Computed values

crystal & symmetry & theory & N(E$_F$) [per eV per atom] \\
\hline
CuIrMg$_2$ & #123 & r2SCAN & 0.30 \\
Cl$_6$NaO$_2$W$_2$ & #44 & r2SCAN+U+rVV10 & 0.072 \\
PrNiGa2 & Cmmm & r2SCAN & 0.59 \\
Co$_6$Ge$_6$Zr & #191 & r2SCAN & 0.52 \\
Rh$_6$Ti$_5$V & #71 & r2SCAN & 0.59 \\
Al$_3$FeSc$_2$ & #194 & r2SCAN & 0.69 \\
CuGa$_2$LaRu & #129 & r2SCAN & 0.57 \\
La$_8$P$_3$Se$_5$ & #166 & r2SCAN+rVV10 & 0.35 \\
Cu2PdGeS4 & I-42m & r2SCAN & 0.54 \\
Ru4RhPt4 & I4/mmm & r2SCAN & 0.92 \\
BCo$_2$Ga$_2$Sr & #123 & r2SCAN & 0.33 \\
SrMg3Au2 & P6/mmm & r2SCAN & 0.44 \\